Simulation summary

r2SCAN meta-GGA run on Cu2Ti3CrS8 [R-3m], N substituting for S (next to 1 Cu and 3 Ti), 1 in 16 (remark: not the ground state) finished: density of states within about 0.4 eV of the Fermi energy = 0.276 states/eV per atom, highest spin magnetic moment among all atomic sites = 2.792 μ_B